r2SCAN+rVV10 run on isolated slab with 8 metal-atom layers built from bulk ferroelectric Pca21 ZrO2 in the (110) orientation, polar axis c, with 3 H2O taken up on each face per 37 Å² cell (remark: not checked against measurements) finished: relative energy (references: bulk monoclinic P21/c and free H2O, 0 K) = -57.8 meV per cation, energy of the parent bulk crystal relative to the bulk monoclinic (P21/c) phase = 34.8 meV per cation
one-shot HSE06 on r2SCAN+rVV10 orbitals and geometries run on a free-standing (100) film of 8 cation layers cut from tetragonal (P42/nmc) HfO2, indexed on a 3.6 × 3.6 × 5.2 Å cell, with 2 H2O taken up on each face per 37 Å² cell (remark: not checked against measurements) finished: relative energy (references: bulk monoclinic P21/c and free H2O, 0 K) = 193.8 meV per cation, energy of the parent bulk crystal relative to the bulk monoclinic (P21/c) phase = 155.5 meV per cation